First-principles data

Task: estimate the DFT-HSE06 result for a tetragonal lanthanum palladium germanide La$_{2}$Pd$_{2}$Ge(100) slab in P4/mbm, tetragonal (11.3 Å thick film).
Answer: calculated band gap 0.00 eV

Q: What does r2SCAN+SOC give for Sr2Pd3CuSb4 in P-4m2?
A: The density of states within about 0.4 eV of the Fermi level is 0.381 states/eV per atom.

Task: estimate the DFT (LDA) result for a neutral vacancy on the rhodium sublattice ($\mathrm{V_{Rh}}$) (site 1 of 2) in rhombohedral magnesium rhodium bismuth oxide MgRh$_{2}$BiO$_{6}$ in R3, rhombohedral (40 atoms per supercell, pure elements as reference) (remark: doubtful: it includes the strain energy of another functional's geometry).
Answer: formation energy 2.85 eV

Task: estimate the PET-OMAD-S+D3(BJ) (machine-learned potential) result for CsPbAs in R3m.
Answer: lowest optical phonon at the zone centre (negative if imaginary) 66.71 cm⁻¹